First-principles data

tetragonal Ba3Lu2O5Cl2 (space group I4/mmm, #139) by optB86b-vdW → net spin moment 0.0 μB per atom
Rb2KAuSe2 (space group R3m) by HSE06 → calculated band gap Eg 2.8 eV
monoclinic Bi2MnO4 (space group P21, #4) by r2SCAN+rVV10 → maximum magnetic moment on an individual atom 3.97 μ_B, magnetisation μ0M 0.00 T, min(E_non-FM) − EFM -82 meV per magnetic atom
orthorhombic Na2BeO2 (space group Ibam, #72) by HSE06 → net spin moment 0.0 μB per atom
monoclinic Ho5Tl3 (space group C2/m, #12), spin-paired calculation by r2SCAN → cell volume per atom 28 Å³ per atom
trigonal RbCrMo2O8 (space group P-3, #147) by HSE06 → calculated min. direct gap 4.39 eV
monoclinic CrFe2Co2B5 (space group P21/m, #11) by r2SCAN → E_f -0.3 eV per atom
Li3TlO2 (space group R-3m) by time-dependent LDA → main EELS peak energy (TDDFT) 17.7 eV
monoclinic Sc2NiB6 (space group P2/m, #10) by PBE → net spin moment 0.0 μB per atom
tetragonal Hg7F13 (space group P4/mmm, #123) by r2SCAN → net spin moment 0.0 μB per atom
monoclinic Sn9Si16O30S20 (space group C2, #5) by r2SCAN+rVV10 → cell volume per atom 18 Å³ per atom
hexagonal GdNbN2 (space group P63/mmc, #194) by r2SCAN → cell volume per atom 12 Å³ per atom